First-principles data

Formula; Space group; Method; net spin moment [μB/atom]; experiment
MnCuAg2O4; P2/m; r2SCAN+U; 0.0; -
CoBr2; P-3m1; r2SCAN+U+rVV10; 0.0; -
AlInMnSe4; I-4; r2SCAN+rVV10; 0.0; -
V2Gd5O12; C2; r2SCAN+U; 0.4; -
UB4H16; Cmcm; r2SCAN+rVV10; 0.1; -
Ba2VO9P2; C2/c; r2SCAN+U; 0.1; -
CuCo2F9; C2; r2SCAN+U; 0.0; -
Sr2IrO4; I41/acd; r²SCAN; 0.1; saturation moment per atom = 0.02 μB (weak ferromagnetic moment from spin canting, approximate)
Li2GeVO5; P4/nmm; r2SCAN+U; 0.0; -
MnS2O4As2F12; Fdd2; r2SCAN+U; 0.0; -
AuNiF; Pmn2_1; r²SCAN; 0.0; -
FeSrP2O7; P2_1/c; r2SCAN+U; 0.0; -
RhMnTeO6; P-31c; r2SCAN+U; 0.4; -
TlFe2S3; P21/m; r²SCAN; 0.0; -
BaCuSe2O6; C2/c; r²SCAN; 0.0; -
3C-IrSrO3; -; r²SCAN; 0.2; -
W2Tl3Cl9; P6_3/mmc; r2SCAN+U+rVV10; 0.0; -
CoSrP2O7; P2_1/c; r2SCAN+U; 0.0; -
Cr5ZnS8; I-4m2; r²SCAN; 1.1; -
RhCuF6; R-3; r²SCAN; 0.2; -
K2NaCuF6; Fm-3m; r²SCAN; 0.0; -
Cu2Na2Si4O11; P-1; r²SCAN; 0.0; -
MoVO5; Cm; r2SCAN+U; 0.0; -
EuAl3B4O12; C2; r²SCAN; 0.3; -